Simulation summary

Q: What does rev-vdW-DF2 give for the band of the O-H stretch of weakly hydrogen-bonded OH bonded to Si (the lower in wavenumber of 2 such; 2 modes per cell) at the reacting site before the step O-H* + SiMe3(NMe2) → O-SiMe3* + HNMe2 on hydroxylated (101) face of α-cristobalite SiO2 with 4.9 OH nm⁻² present as single silanols (1.6 nm² surface cell) (remark: not checked against measurements)?
A: The infrared intensity (per cell, field normal to the surface) is 33 km/mol.

Task: estimate the r2SCAN+rVV10 on rescaled rev-vdW-DF2 geometries result for inward diffusion of N at the ferromagnetic Co(0001) surface (adsorbed nitrogen at 4.2 atoms per nm² (2 per cell), only the most loosely bound atom leaving the adlayer, from its most favorable surface site to its most favorable site at most 2.15 Å below the surface) (remark: not checked against measurements; a lower route may have been missed).
Answer: overall barrier (without zero-point energy) 1.67 eV

Task: estimate the rev-vdW-DF2//r2SCAN+rVV10 result for the reaction 1/2 H2(g) → H(surface) on initially unpassivated niobium (110) surface with hydrogen adsorbed to an areal density of 6.5 atoms/nm² (0.92 nm² supercell) (remark: r2SCAN+rVV10 missed its lab check).
Answer: mean reaction energy (from zero up to this coverage) -0.96 eV and mean reaction energy (from 4.3 per nm² up to this coverage) -0.98 eV

Q: What does r2SCAN meta-GGA give for Cu on Al's site in zinc-blende AlAs (F-43m) (in its lowest form at each charge) (remark: the spin is unsure; not checked against measurements)?
A: The lowest principal value of the elastic dipole (positive if it expands the crystal) (charge 0) is -4.3 eV, the middle principal value of the elastic dipole (positive if it expands the crystal) (charge 0) is -3.5 eV and the highest principal value of the elastic dipole (positive if it expands the crystal) (charge 0) is 2.1 eV.

Task: estimate the binary-encounter-Bethe (BEB) theory on G0W0 levels//ωB97X-D3(BJ) result for gaseous W(CO)4(CNMe) (name: tetracarbonyl(methyl isocyanide)tungsten) (remark: not checked against measurements).
Answer: electron-impact ionization rate coefficient (Maxwellian electrons, kT = 2 eV) 1.8e-15 m³/s, electron-impact ionization rate coefficient (Maxwellian electrons, kT = 3 eV) 9.1e-15 m³/s, electron-impact ionization rate coefficient (Maxwellian electrons, kT = 5 eV) 4.3e-14 m³/s and electron-impact ionization rate coefficient (Maxwellian electrons, kT = 10 eV) 1.9e-13 m³/s

Q: What does DFT-LDA give for Ca/Hf co-substituted wurtzite AlN with cation-site fractions of 8.33% Ca and 8.33% Hf ((0001) layer under equibiaxial strain of +2%, one Al40Ca4Hf4N48 special quasi-random cell, domain-wall-free polarity inversion through the h-BN-like layered structure) (remark: the same calculation in r2SCAN+rVV10 missed its lab check; real films switch at far lower fields)?
A: The intrinsic coercive field from the path's steepest slope (forward) is 20.3 MV/cm and the intrinsic coercive field from the path's steepest slope (backward) is 19.5 MV/cm.

Q: What does HSE06 ΔSCF on r2SCAN geometries give for La at the Hf position adjacent to Mg at the Hf position (La_Hf–Mg_Hf) in ZrHfO4 (Pc) (polar orthorhombic phase, Hf and Zr in alternate (001) planes, charge -1, atom: O with 1 O at 1.51 Å, 1 Mg at 2.00 Å, 1 Zr at 2.23 Å and 1 La at 2.94 Å, 2.0 Å from the defect) (remark: such values missed their lab check)?
A: The core-level O 1s binding-energy shift (relative to the same site in the perfect crystal) is 2.40 eV and the core-level O 1s binding-energy shift (relative to the mean over O's sites in the perfect crystal) is 2.16 eV.

Q: What does harmonic transition-state theory on optB88-vdW//rev-vdW-DF2 give for the dissociation of adsorbed WCl6 into adsorbed WCl5 and Cl on H-covered, Si-terminated tetragonal WSi2(112) (7.2 H nm⁻²) (supercell area of 1.24 nm²) (remark: the same calculation in rev-vdW-DF2 missed its lab check on clean surfaces' barriers; the layer rearranges into a higher form than its reference, and a lower one may exist; a ligand has nearly left the adsorbed molecule; no saddle, and the path may rise further; may be too fast, as any rise to the separated fragments isn't counted)?
A: The log10 of the forward rate constant in s⁻¹ (200 °C) is 10.3, the log10 of the forward rate constant in s⁻¹ (300 °C) is 10.7 and the log10 of the forward rate constant in s⁻¹ (400 °C) is 11.0.

Task: estimate the one-shot HSE06 on r2SCAN+rVV10 orbitals and geometries result for a Pca2_1 ZrO2 (111) slab in vacuum (6 cation layers) (polar axis c, with 1 × (OH⁻ added on the positive face and H⁺ added on the negative face), doped with 1 La for Zr and 1 interstitial H per 46 Å² cell, dopants in the outermost cation layer at the polarization's positive face) (remark: the same calculation in r2SCAN+rVV10 missed its lab check).
Answer: segregation energy from the film's middle (negative if favorable) -2.573 eV per La

Q: What does HSE06 hybrid DFT give for Si on Hf's site next to Y on Hf's site in monoclinic HfO2 (P21/c) (charge 0, spin 1/2, about C1 symmetry, nucleus: O with 1 Si at 1.74 Å, 1 Hf at 2.24 Å and 1 Y at 2.77 Å, 2.13 Å from the atom with the most spin) (remark: a lower, rearranged state exists)?
A: The isotropic ¹⁷O hyperfine coupling a is -68.6 MHz, the axial ¹⁷O hyperfine coupling b (A∥ = a + 2b) is -75.7 MHz, the quadrupole coupling eQVzz/h of ¹⁷O is 8.19 MHz, the field-gradient asymmetry η is 0.54, the net spin on the atom (in its Voronoi cell) is 0.464 electrons and the net s spin on the atom (in its PAW sphere) is 0.012 electrons.

Task: estimate the r2SCAN meta-GGA result for polar orthorhombic HfO2 (space group 29) with cation-site Y at 6.25% and compensating O vacancies on 1.56% of the O sublattice (+1% biaxially strained (001) film, disorder represented by a single Hf30Y2O63 SQS, concerted polarization flip via Pbcm as the oxygens pass between cations from one side of their plane to the other) (remark: the same calculation in r2SCAN+rVV10 missed its lab check; real films switch at far lower fields).
Answer: intrinsic coercive field from the path's steepest slope (forward) 19.0 MV/cm and intrinsic coercive field from the path's steepest slope (backward) 18.8 MV/cm

Task: estimate the RPBE//r2SCAN+rVV10 result for the reaction SiH2Cl* → SiH2* + Cl* (decomposition of an adsorbed fragment; the group's Cl moves to a surface Ge atom that is three or more bonds from its site, and its Si atom bonds to a surface Ge atom that is two bonds from its site) at the two atoms of one dimer (Ge-SiH2Cl and Ge-Cl) on otherwise clean Ge(001)-2x1 strained in plane by −1.5% (2.48 nm² supercell) (remark: not checked against measurements; a state with two lone dangling bonds may have a lower, spin-polarized form; the reference surface relaxed to a lower form).
Answer: reaction energy 0.68 eV